crystal & symmetry & system & method & result \\
\hline
PtNi$_2$Cu$_3$ (11$\bar{2}$0) & #156 & 5.2 Å thick & DFT (PBEsol) & DOS near E$_F$ (about ±0.2 eV) 1.107 states/eV per atom; spin polarization P close to the Fermi level -60.02 %; highest spin magnetic moment among all atomic sites 0.705 Bohr magnetons \\
TiAg2Al9 & P4/mmm & neutral Al vacancy (site 2 of 4), 48-atom cell & DFT (PBEsol) & DOS near E$_F$ (about ±0.4 eV) 0.425 states/eV per atom \\